DFT results

[SevenNet-l3i5+D3(BJ) (machine-learned potential)] C2H3AuClN (P21/m, no. 11), at 1 GPa: volume = 12.7 Å³/atom